{"compound": "Fd-3m Ge_(1−x)In_x with x = 1.56% (6.8×10²⁰ substitutional In atoms per cm³)", "system": "periodic neutral impurities, r2SCAN lattice of the undoped host, spin-orbit coupling neglected, conduction band minimum taken at the L point", "method": "LAK on r2SCAN geometries", "remark": "the same calculation in HSE06 missed its lab check", "calculated Eg(doped) − Eg(undoped), taken between host-like band edges [eV]": -0.085}